DFT results

Q: What does DD-PBE0 on HSE06 geometries give for a pair made of yttrium incorporated on the aluminum sublattice and magnesium incorporated on the aluminum sublattice in wurtzite AlN (No. 186) (charge +1, spin 1, about C1 symmetry, nucleus: N with 2 Al at 1.88 to 1.91 Å, 1 Mg at 2.10 Å and 1 Y at 2.19 Å, with the most spin)?
A: The a_iso(¹⁴N) is 12.6 MHz, the ¹⁴N dipolar HFCC A_dip (A∥ = A_iso + 2A_dip) is 16.4 MHz, the ¹⁴N nuclear quadrupole coupling constant is 4.92 MHz and the N↑ − N↓ in the atom's Voronoi cell is 0.732 electrons.

Q: What does DD-PBE0 on HSE06 geometries give for a pair made of beryllium incorporated on the boron sublattice and aluminum incorporated on the boron sublattice in hexagonal BN (at the measured lattice, charge +1, spin 1, about C1 symmetry, nucleus: N with 2 B at 1.42 to 1.44 Å and 1 Al at 1.78 Å, 2.83 Å from the atom with the most spin)?
A: The a_iso(¹⁴N) is 3.47 MHz, the ¹⁴N dipolar HFCC A_dip (A∥ = A_iso + 2A_dip) is 5.32 MHz, the ¹⁴N nuclear quadrupole coupling constant is -2.03 MHz and the N↑ − N↓ in the atom's Voronoi cell is 0.208 electrons.

Q: What does DD-PBE0 on HSE06 geometries give for a pair made of cadmium incorporated on the gallium sublattice and calcium incorporated on the gallium sublattice in wurtzite GaN (charge -1, spin 1/2, about Cs symmetry, nucleus: N with 2 Ga at 1.90 Å, 1 Cd at 2.18 Å and 1 Ca at 2.24 Å, with the most spin)?
A: The a_iso(¹⁴N) is 22.7 MHz, the ¹⁴N dipolar HFCC A_dip (A∥ = A_iso + 2A_dip) is 33.4 MHz, the ¹⁴N nuclear quadrupole coupling constant is 4.13 MHz and the N↑ − N↓ in the atom's Voronoi cell is 0.709 electrons.